Crystal & System & Method & Remark & ¹⁷O quadrupolar coupling constant C_Q [MHz] & Asymmetry parameter η of the electric field gradient tensor \\
\hline
amorphous InGaZnO4 of low density (5.53 g/cm³) & O atom (of a hydroxyl; neighbours Zn at 1.94 Å (which has 4 O), Ga at 2.02 Å (5 O); H at 0.964 Å; 0.96 Å from the defect) at interstitial H (charge -1; as a hydroxyl; nearest metals Zn at 2.4 Å, Zn at 2.4 Å, Ga at 2.5 Å, In at 2.9 Å and Ga at 2.9 Å) & r2SCAN meta-GGA & such values missed their lab check; a learned potential made the glass; metals trap two of the electrons, and in HSE06 such forms are almost never as stable as charge +1; includes a lasting rearrangement of the glass; the sign means little, as η is near 1 & 6.58 & 0.83 \\